We ran r2SCAN+rVV10//rev-vdW-DF2 on Rh(Me-amd)(CO)2 adsorbed on Rh(111) precovered with 10.2 O per nm² (1.57 nm² cell, Me-amd: N,N'-dimethylacetamidinate) (remark: the same calculation in rev-vdW-DF2 missed its lab check on clean surfaces; a ligand is bound by another atom than usual; the slab's lower magnetic state isn't used) and found that its shift in adsorption energy vs. the clean surface (positive if weaker) is 1.61 eV.